Computed values

harmonic transition-state theory on optB88-vdW//rev-vdW-DF2 run on Si2H6* dissociating to SiH3SiH2* + H* on Ru(10-15) at 2.4 Me-amd/nm², 1.69 nm² cell, Me-amd: N,N'-dimethylacetamidinate (remark: the same calculation in rev-vdW-DF2 missed its lab check on clean surfaces' barriers; any barrier to entering the layer is left out) finished: log10 of the reactive sticking coefficient at 300 °C, neglecting site blocking by the layer = 0.0